Relaxed structures from a DFT study of BH3 adsorbed on Ru(10-15) precovered with 11.8 B per nm²

They can include metastable forms and reference structures, such as a clean host or a free molecule. Learned potentials proposed many of the starting structures, and made any amorphous part.

A slab (B17H3Ru80), relaxed in rev-vdW-DF2 with the first 40 atoms held:
100
Lattice="12.5651 0 0 -1.1695 10.7792 0 0 0 22.5" pbc="T T F"
Ru 6.883 0.747 6
Ru 6.591 3.442 6
Ru 6.299 6.136 6
Ru 6.006 8.831 6
Ru 0.308 0.034 6.134
Ru 0.016 2.728 6.134
Ru -0.276 5.423 6.134
Ru -0.569 8.118 6.134
Ru 4.544 1.856 6.804
Ru 4.252 4.551 6.804
Ru 3.96 7.246 6.804
Ru 3.667 9.941 6.804
Ru 10.535 1.143 6.937
Ru 10.242 3.838 6.937
Ru 9.95 6.533 6.937
Ru 9.657 9.227 6.937
Ru 2.498 0.271 7.607
Ru 2.205 2.966 7.607
Ru 1.913 5.661 7.607
Ru 1.621 8.355 7.607
Ru 8.196 2.252 7.741
Ru 7.903 4.947 7.741
Ru 7.611 7.642 7.741
Ru 7.318 10.337 7.741
Ru 0.159 1.381 8.411
Ru -0.134 4.075 8.411
Ru -0.426 6.77 8.411
Ru -0.718 9.465 8.411
Ru 6.149 0.667 8.544
Ru 5.857 3.362 8.544
Ru 5.564 6.057 8.544
Ru 5.272 8.752 8.544
Ru 10.385 2.49 9.214
Ru 10.092 5.185 9.214
Ru 9.8 7.88 9.214
Ru 9.508 10.574 9.214
Ru 3.81 1.777 9.348
Ru 3.518 4.471 9.348
Ru 3.225 7.166 9.348
Ru 2.933 9.861 9.348
Ru 8.281 0.906 10.019
Ru 8.01 3.593 9.981
Ru 7.712 6.305 10.015
Ru 7.432 8.99 9.988
Ru 1.445 2.899 10.136
Ru 1.164 5.567 10.142
Ru 0.851 8.276 10.132
Ru 1.782 0.178 10.164
Ru 5.979 1.993 10.847
Ru 5.146 10.139 10.791
Ru 5.715 4.727 10.895
Ru 11.362 6.695 10.949
Ru 5.402 7.396 10.886
Ru 11.998 1.293 10.972
Ru 11.699 4.003 10.96
Ru 11.114 9.38 11.005
Ru 3.936 0.412 11.613
Ru 3.605 3.105 11.626
Ru 9.343 5.125 11.605
Ru 3.35 5.802 11.57
Ru 9.077 7.812 11.616
Ru 3.015 8.463 11.575
Ru 9.63 2.396 11.68
Ru 8.76 10.504 11.677
Ru 0.909 6.931 12.443
Ru 1.578 1.515 12.488
Ru 0.701 9.524 12.507
Ru 7.461 3.6 12.643
Ru 1.243 4.3 12.606
B 4.776 9.051 12.582
Ru 7.625 0.839 12.709
Ru 6.872 8.907 12.699
B 5.313 3.523 12.913
Ru 7.316 6.267 12.871
B 5.422 5.311 12.997
B 10.301 1.098 13.227
Ru 11.737 2.655 13.237
Ru 11.053 8.037 13.244
Ru 10.877 10.694 13.215
B 9.794 3.64 13.342
Ru 11.334 5.323 13.282
B 9.205 9.356 13.4
B 6.214 2.172 13.516
B 9.486 6.508 13.54
Ru 4.463 7.202 13.531
B 2.813 0.218 13.572
B 2.42 3.008 13.643
B 2.501 6.219 13.596
B 2.314 7.97 13.644
B 8.822 4.938 13.743
B 8.492 7.89 13.77
B 5.54 10.03 13.825
Ru 4.155 1.784 13.919
Ru 3.329 9.82 13.944
Ru 3.711 4.552 13.977
B 5.952 0.668 14.157
B 0.21 4.156 14.585
H 12.181 2.952 14.895
H 11.942 5.226 14.897
H 0.848 4.245 15.609

A slab (B17H3Ru80), relaxed in rev-vdW-DF2 with the first 40 atoms held:
100
Lattice="12.5651 0 0 -1.1695 10.7792 0 0 0 22.5" pbc="T T F"
Ru 6.883 0.747 6
Ru 6.591 3.442 6
Ru 6.299 6.136 6
Ru 6.006 8.831 6
Ru 0.308 0.034 6.134
Ru 0.016 2.728 6.134
Ru -0.276 5.423 6.134
Ru -0.569 8.118 6.134
Ru 4.544 1.856 6.804
Ru 4.252 4.551 6.804
Ru 3.96 7.246 6.804
Ru 3.667 9.941 6.804
Ru 10.535 1.143 6.937
Ru 10.242 3.838 6.937
Ru 9.95 6.533 6.937
Ru 9.657 9.227 6.937
Ru 2.498 0.271 7.607
Ru 2.205 2.966 7.607
Ru 1.913 5.661 7.607
Ru 1.621 8.355 7.607
Ru 8.196 2.252 7.741
Ru 7.903 4.947 7.741
Ru 7.611 7.642 7.741
Ru 7.318 10.337 7.741
Ru 0.159 1.381 8.411
Ru -0.134 4.075 8.411
Ru -0.426 6.77 8.411
Ru -0.718 9.465 8.411
Ru 6.149 0.667 8.544
Ru 5.857 3.362 8.544
Ru 5.564 6.057 8.544
Ru 5.272 8.752 8.544
Ru 10.385 2.49 9.214
Ru 10.092 5.185 9.214
Ru 9.8 7.88 9.214
Ru 9.508 10.574 9.214
Ru 3.81 1.777 9.348
Ru 3.518 4.471 9.348
Ru 3.225 7.166 9.348
Ru 2.933 9.861 9.348
Ru 8.278 0.907 10.024
Ru 8.015 3.592 9.997
Ru 7.705 6.304 10.017
Ru 7.433 8.992 9.997
Ru 1.447 2.895 10.148
Ru 1.163 5.573 10.141
Ru 0.848 8.274 10.134
Ru 1.774 0.173 10.155
Ru 5.143 10.136 10.809
Ru 5.979 1.992 10.85
Ru 5.713 4.724 10.904
Ru 5.401 7.394 10.89
Ru 12.007 1.305 10.981
Ru 11.7 4.008 10.977
Ru 11.361 6.696 10.958
Ru 11.122 9.377 10.989
Ru 3.931 0.411 11.604
Ru 3.596 3.106 11.615
Ru 9.358 5.133 11.604
Ru 3.335 5.79 11.568
Ru 9.086 7.807 11.61
Ru 3.008 8.457 11.579
Ru 9.648 2.401 11.669
Ru 8.76 10.516 11.666
Ru 1.592 1.527 12.498
Ru 1.241 4.266 12.491
Ru 0.892 6.902 12.46
Ru 0.692 9.519 12.509
Ru 7.462 3.604 12.638
B 4.787 8.997 12.586
Ru 6.885 8.913 12.696
Ru 7.701 0.859 12.799
Ru 7.313 6.263 12.854
B 5.304 3.533 12.955
B 5.437 5.291 13.052
Ru 11.708 2.637 13.235
Ru 11.325 5.343 13.239
Ru 11.056 8.004 13.244
Ru 10.809 10.719 13.238
B 10.027 1.095 13.35
B 9.807 3.669 13.318
B 9.193 9.311 13.329
B 6.224 2.183 13.519
Ru 4.438 7.166 13.533
B 2.817 0.214 13.562
B 9.475 6.5 13.581
B 2.293 7.975 13.632
B 8.809 4.934 13.747
B 2.463 6.228 13.66
B 2.294 2.999 13.75
B 8.474 7.871 13.77
B 5.522 10.044 13.782
Ru 4.141 1.798 13.896
Ru 3.629 4.532 13.931
Ru 3.33 9.821 13.932
B 5.934 0.679 14.14
B 11.055 1.207 14.847
H 11.959 0.228 15.004
H 11.729 2.356 15.003
H 10.345 1.135 15.817

A slab (B17H3Ru80), relaxed in rev-vdW-DF2 with the first 40 atoms held:
100
Lattice="12.5651 0 0 -1.1695 10.7792 0 0 0 22.5" pbc="T T F"
Ru 6.883 0.747 6
Ru 6.591 3.442 6
Ru 6.299 6.136 6
Ru 6.006 8.831 6
Ru 0.308 0.034 6.134
Ru 0.016 2.728 6.134
Ru -0.276 5.423 6.134
Ru -0.569 8.118 6.134
Ru 4.544 1.856 6.804
Ru 4.252 4.551 6.804
Ru 3.96 7.246 6.804
Ru 3.667 9.941 6.804
Ru 10.535 1.143 6.937
Ru 10.242 3.838 6.937
Ru 9.95 6.533 6.937
Ru 9.657 9.227 6.937
Ru 2.498 0.271 7.607
Ru 2.205 2.966 7.607
Ru 1.913 5.661 7.607
Ru 1.621 8.355 7.607
Ru 8.196 2.252 7.741
Ru 7.903 4.947 7.741
Ru 7.611 7.642 7.741
Ru 7.318 10.337 7.741
Ru 0.159 1.381 8.411
Ru -0.134 4.075 8.411
Ru -0.426 6.77 8.411
Ru -0.718 9.465 8.411
Ru 6.149 0.667 8.544
Ru 5.857 3.362 8.544
Ru 5.564 6.057 8.544
Ru 5.272 8.752 8.544
Ru 10.385 2.49 9.214
Ru 10.092 5.185 9.214
Ru 9.8 7.88 9.214
Ru 9.508 10.574 9.214
Ru 3.81 1.777 9.348
Ru 3.518 4.471 9.348
Ru 3.225 7.166 9.348
Ru 2.933 9.861 9.348
Ru 8.283 0.9 10.015
Ru 8.022 3.592 9.99
Ru 7.705 6.301 9.993
Ru 7.439 8.984 10
Ru 1.451 2.9 10.136
Ru 1.165 5.574 10.132
Ru 0.838 8.274 10.123
Ru 1.774 0.176 10.156
Ru 5.137 10.131 10.814
Ru 5.984 1.993 10.856
Ru 5.739 4.753 10.915
Ru 11.344 6.687 10.926
Ru 5.407 7.396 10.863
Ru 12.01 1.304 10.964
Ru 11.689 4.002 10.98
Ru 11.104 9.377 10.988
Ru 3.922 0.415 11.618
Ru 3.602 3.106 11.616
Ru 9.332 5.122 11.623
Ru 3.364 5.816 11.565
Ru 9.041 7.775 11.647
Ru 2.998 8.482 11.575
Ru 9.658 2.389 11.682
Ru 8.76 10.503 11.692
Ru 0.854 6.922 12.422
Ru 1.591 1.545 12.506
Ru 1.269 4.308 12.524
Ru 0.704 9.535 12.51
Ru 7.505 3.552 12.621
B 4.807 8.916 12.573
Ru 7.63 0.837 12.717
Ru 6.913 8.927 12.717
B 5.326 3.545 12.843
B 5.324 5.439 12.871
B 10.337 1.123 13.246
Ru 11.793 2.654 13.197
Ru 11.343 5.315 13.236
Ru 7.356 6.191 13.184
Ru 11.072 8.025 13.241
Ru 10.897 10.712 13.2
B 9.865 3.583 13.4
B 9.235 9.362 13.4
B 6.2 2.19 13.493
B 2.771 0.237 13.614
B 2.401 6.17 13.555
B 9.569 6.505 13.578
B 2.205 7.978 13.628
B 2.334 3.034 13.731
Ru 4.276 7.245 13.734
B 8.945 4.897 13.774
B 8.566 7.894 13.8
B 5.484 10.017 13.755
Ru 4.123 1.813 13.897
Ru 3.297 9.839 13.912
Ru 3.735 4.56 13.994
B 5.903 0.668 14.082
B 5.526 5.797 14.69
H 6.791 5.83 14.933
H 5.104 4.747 15.318
H 5.006 6.872 15.315

A slab (B17H3Ru80), relaxed in rev-vdW-DF2 with the first 40 atoms held:
100
Lattice="12.5651 0 0 -1.1695 10.7792 0 0 0 22.5" pbc="T T F"
Ru 6.883 0.747 6
Ru 6.591 3.442 6
Ru 6.299 6.136 6
Ru 6.006 8.831 6
Ru 0.308 0.034 6.134
Ru 0.016 2.728 6.134
Ru -0.276 5.423 6.134
Ru -0.569 8.118 6.134
Ru 4.544 1.856 6.804
Ru 4.252 4.551 6.804
Ru 3.96 7.246 6.804
Ru 3.667 9.941 6.804
Ru 10.535 1.143 6.937
Ru 10.242 3.838 6.937
Ru 9.95 6.533 6.937
Ru 9.657 9.227 6.937
Ru 2.498 0.271 7.607
Ru 2.205 2.966 7.607
Ru 1.913 5.661 7.607
Ru 1.621 8.355 7.607
Ru 8.196 2.252 7.741
Ru 7.903 4.947 7.741
Ru 7.611 7.642 7.741
Ru 7.318 10.337 7.741
Ru 0.159 1.381 8.411
Ru -0.134 4.075 8.411
Ru -0.426 6.77 8.411
Ru -0.718 9.465 8.411
Ru 6.149 0.667 8.544
Ru 5.857 3.362 8.544
Ru 5.564 6.057 8.544
Ru 5.272 8.752 8.544
Ru 10.385 2.49 9.214
Ru 10.092 5.185 9.214
Ru 9.8 7.88 9.214
Ru 9.508 10.574 9.214
Ru 3.81 1.777 9.348
Ru 3.518 4.471 9.348
Ru 3.225 7.166 9.348
Ru 2.933 9.861 9.348
Ru 8.282 0.906 10.02
Ru 8.013 3.593 9.99
Ru 7.702 6.304 9.999
Ru 7.433 8.992 9.992
Ru 1.453 2.89 10.146
Ru 1.161 5.586 10.134
Ru 0.849 8.262 10.124
Ru 1.776 0.176 10.154
Ru 5.982 1.988 10.836
Ru 5.136 10.142 10.802
Ru 5.711 4.73 10.906
Ru 11.368 6.694 10.932
Ru 5.402 7.392 10.888
Ru 12.003 1.309 10.985
Ru 11.686 3.998 10.977
Ru 11.11 9.386 10.989
Ru 3.926 0.411 11.605
Ru 3.596 3.103 11.612
Ru 9.338 5.128 11.601
Ru 3.33 5.793 11.571
Ru 9.067 7.808 11.612
Ru 3.009 8.457 11.58
Ru 9.645 2.403 11.687
Ru 8.76 10.514 11.68
Ru 1.583 1.531 12.509
Ru 1.266 4.249 12.465
Ru 0.702 9.541 12.481
Ru 7.459 3.602 12.633
Ru 0.9 6.905 12.558
B 4.789 8.999 12.582
Ru 7.625 0.855 12.713
Ru 6.884 8.918 12.694
Ru 7.31 6.263 12.879
B 5.306 3.536 12.952
B 5.433 5.294 13.047
Ru 11.766 2.636 13.21
Ru 10.869 10.732 13.213
B 10.291 1.117 13.257
Ru 11.32 5.321 13.282
Ru 11.053 8.028 13.288
B 9.836 3.632 13.371
B 9.212 9.352 13.378
B 6.212 2.189 13.523
B 9.461 6.497 13.499
Ru 4.45 7.17 13.544
B 2.793 0.214 13.589
B 2.346 7.985 13.626
B 8.829 4.913 13.738
B 2.511 6.22 13.661
B 2.257 2.989 13.795
B 8.493 7.893 13.762
B 5.515 10.049 13.782
Ru 4.124 1.797 13.891
Ru 3.625 4.513 13.924
Ru 3.322 9.828 13.93
B 5.923 0.684 14.13
B -0.092 6.796 14.566
H 11.92 5.57 14.887
H 11.692 7.891 14.892
H 0.566 6.857 15.578

A slab (B17H3Ru80), relaxed in rev-vdW-DF2 with the first 40 atoms held:
100
Lattice="12.5651 0 0 -1.1695 10.7792 0 0 0 22.5" pbc="T T F"
Ru 6.883 0.747 6
Ru 6.591 3.442 6
Ru 6.299 6.136 6
Ru 6.006 8.831 6
Ru 0.308 0.034 6.134
Ru 0.016 2.728 6.134
Ru -0.276 5.423 6.134
Ru -0.569 8.118 6.134
Ru 4.544 1.856 6.804
Ru 4.252 4.551 6.804
Ru 3.96 7.246 6.804
Ru 3.667 9.941 6.804
Ru 10.535 1.143 6.937
Ru 10.242 3.838 6.937
Ru 9.95 6.533 6.937
Ru 9.657 9.227 6.937
Ru 2.498 0.271 7.607
Ru 2.205 2.966 7.607
Ru 1.913 5.661 7.607
Ru 1.621 8.355 7.607
Ru 8.196 2.252 7.741
Ru 7.903 4.947 7.741
Ru 7.611 7.642 7.741
Ru 7.318 10.337 7.741
Ru 0.159 1.381 8.411
Ru -0.134 4.075 8.411
Ru -0.426 6.77 8.411
Ru -0.718 9.465 8.411
Ru 6.149 0.667 8.544
Ru 5.857 3.362 8.544
Ru 5.564 6.057 8.544
Ru 5.272 8.752 8.544
Ru 10.385 2.49 9.214
Ru 10.092 5.185 9.214
Ru 9.8 7.88 9.214
Ru 9.508 10.574 9.214
Ru 3.81 1.777 9.348
Ru 3.518 4.471 9.348
Ru 3.225 7.166 9.348
Ru 2.933 9.861 9.348
Ru 8.282 0.903 10.018
Ru 8.019 3.592 9.989
Ru 7.708 6.304 10.013
Ru 7.437 8.99 9.998
Ru 1.446 2.898 10.135
Ru 1.17 5.575 10.137
Ru 0.84 8.275 10.124
Ru 1.775 0.178 10.159
Ru 5.137 10.135 10.808
Ru 5.983 1.991 10.851
Ru 5.721 4.747 10.921
Ru 11.348 6.689 10.934
Ru 5.401 7.394 10.874
Ru 12.007 1.306 10.97
Ru 11.695 4.003 10.982
Ru 11.112 9.381 10.988
Ru 3.927 0.412 11.62
Ru 3.597 3.101 11.611
Ru 9.347 5.123 11.613
Ru 3.366 5.808 11.556
Ru 9.073 7.8 11.627
Ru 3 8.48 11.574
Ru 9.654 2.396 11.687
Ru 8.761 10.508 11.691
Ru 0.863 6.924 12.43
Ru 1.586 1.537 12.508
Ru 1.271 4.308 12.526
Ru 0.704 9.53 12.506
Ru 7.483 3.572 12.629
B 4.798 8.942 12.569
Ru 7.63 0.834 12.707
Ru 6.902 8.912 12.713
B 5.31 3.5 12.85
B 5.424 5.339 12.976
Ru 7.345 6.221 12.998
B 10.336 1.125 13.246
Ru 11.787 2.66 13.202
Ru 11.332 5.322 13.243
Ru 11.07 8.022 13.244
Ru 10.892 10.71 13.205
B 9.856 3.606 13.392
B 9.228 9.356 13.391
B 6.212 2.172 13.5
B 2.423 6.161 13.544
B 2.787 0.227 13.599
B 9.526 6.502 13.579
B 2.255 7.958 13.621
B 2.34 3.026 13.721
Ru 4.35 7.214 13.685
B 8.895 4.906 13.758
B 8.535 7.888 13.78
B 5.498 10.017 13.762
Ru 4.131 1.803 13.907
Ru 3.307 9.826 13.922
Ru 3.733 4.551 13.993
B 5.916 0.66 14.103
B 5.533 5.754 14.804
H 4.884 4.675 15.331
H 4.907 6.886 15.294
H 6.513 5.679 15.502
